formula, symmetry, case, method, remark, calculated electronic band gap [eV], measured
rhombohedral InBO2, R-3c, -, DD-r²SCANH with spin-orbit coupling, -, 2.80, -
K2Al2As2O7, P3, -, HSE, -, 5.42, -
Ba2MgH6, P-3m1, -, G0W0 with spin-orbit coupling, -, 4.90, -
TmHgPb, P-62m, -, r²SCAN, 4f levels left out, 0.00, -
cubic PtSr2As, Fm-3m, -, r²SCAN, -, 0.00, -
Na2SrSbH, P42/mmc, -, HSE, -, 0.82, -
SnGeI4, Pmm2, -, HSE, -, 1.07, -
NaTaO2, R3m, -, HSE, -, 2.37, -
orthorhombic CuC4N3, Ima2, -, DD-r²SCANH with spin-orbit coupling, -, 4.96, -
orthorhombic RbH2AsO4, -, -, HSE, -, 6.05, -
tetragonal La2PbS4, P-4, -, HSE06 with spin-orbit coupling, -, 2.04, -
orthorhombic KHF2, Pnnm, -, r²SCAN, -, 7.57, -
tetragonal MgCs3I5, I4/mcm, -, r²SCAN+rVV10, -, 4.09, -
tetragonal GeS2, P42/nmc, -, HSE, -, 2.26, GeS2 (phase not stated): band gap = 3.4 eV
trigonal ordered SnTe0.5Se1.5, P-3m1, start: r²SCAN, GW (G₀W₀@r²SCAN), -, 0.77, -
Sr2Cu2Hg, R-3m, -, GGA-PBEsol, -, 0.00, -